hybrid DFT (HSE06) run on Ba2Zn2PAsO (space group Cm) finished: energy of formation = -1.33 eV per atom
hybrid DFT (HSE06) run on CdCu2I4 (space group I-42m, #121) finished: energy of formation = -0.60 eV per atom